At the PBE0@PBE level, ZnCaPF (space group P$\bar{6}$m2) (under 6 GPa) shows a calculated band gap of 2.68 eV.

According to PET-OMAD-S (machine-learned potential), TlCsBr$_3$ (space group Pm$\bar{3}$m) (-1.5% uniaxial deformation along [110]) has a volume of 37.3 Å³ per atom.

According to MACE-MPA-0+D3(BJ) (machine-learned potential), WMoS3Se (space group P3m1) (+2% biaxial strain in the (0001) plane, other dimensions held) has an energy relative to the unstrained cell of 13.13 meV/atom and a mean in-plane stress, positive in tension of 5.406 GPa.

At the DFT-LDA level, SnHfSr$_2$O$_6$ (space group I4/m) (-1% uniaxial deformation along [110]) (remark: without LO-TO splitting) shows a highest zone-center phonon of 814 cm⁻¹.